Calculated properties

ilmenite-type CuVO3 [R-3], wavelength: 480 by HSE -> n(480 nm, HSE06) 3.02, double refraction at 480 nm calculated from HSE06 hybrid-functional bands 0.184